DFT results

reaction MoH2Cp2* + O* → MoH2(cyclo[CCHCHCHCH])(Cp)* + OH* on Mo(110) precovered with 11.4 O per nm², slab cell with a surface area of 1.75 nm²; harmonic transition-state theory on optB88-vdW//rev-vdW-DF2 (remark: the same calculation in rev-vdW-DF2 missed its lab check on clean surfaces' barriers; an adsorbate's ring lies on the surface, and has nearly left its metal; the layer rearranges into a lower form than its reference; the layer has a lower arrangement that the search missed; the barrier may be far too high, as the path may not begin at the reactant's lowest pose; the layer rearranges into a higher form than its reference, and a lower one may exist; may be too fast, as any rise to the separated fragments isn't counted); log₁₀(k1/s⁻¹), forward step, per site with θ = 1 for each adsorbed reactant, T = 200 °C: -3.7; log₁₀(k1/s⁻¹), forward step, per site with θ = 1 for each adsorbed reactant, T = 300 °C: -0.6; log₁₀(k1/s⁻¹), forward step, per site with θ = 1 for each adsorbed reactant, T = 400 °C: 1.5
EtCp* + O* → cyclo[C(CHCH3)CHCHCHCH]* + OH* on Rh(100); harmonic transition-state theory on rev-vdW-DF2 (remark: this method missed its lab check on barriers; a lower path, on which other bonds change too, may exist); log₁₀(k1/s⁻¹), forward step, per site with θ = 1 for each adsorbed reactant, T = 200 °C: 4.2; log₁₀(k1/s⁻¹), forward step, per site with θ = 1 for each adsorbed reactant, T = 300 °C: 5.6; log₁₀(k1/s⁻¹), forward step, per site with θ = 1 for each adsorbed reactant, T = 400 °C: 6.5; log10 of the reverse rate constant in s⁻¹ at 300 °C, per site at unit coverages: 2.2
reaction HCHO* → CH2* + O* on Ru(0001) precovered with 0.6 p-cymene per nm², 1.59 nm² cell, cymene: p-cymene; harmonic transition-state theory on rev-vdW-DF2 (remark: this method missed its lab check on clean surfaces' barriers); log10(kf/s⁻¹) at 200 °C: 3.9; log10(kf/s⁻¹) at 300 °C: 5.6; log10(kf/s⁻¹) at 400 °C: 6.8; log10 of the reverse rate constant in s⁻¹ at 300 °C, per site at unit coverages: -5.0
the reaction Ir(cyclo[CCHCHCHCH])(CO)2* → Ir(CO)2* + cyclo[CCHCHCHCH]* on Ir(211); harmonic transition-state theory on r2SCAN+rVV10//rev-vdW-DF2 (remark: the same calculation in rev-vdW-DF2 missed its lab check on barriers; an adsorbate's ring lies on the surface, and has nearly left its metal; no saddle, and the path may rise further); log10(kf/s⁻¹) at 200 °C: 7.5; log10(kf/s⁻¹) at 300 °C: 8.3; log10(kf/s⁻¹) at 400 °C: 9.0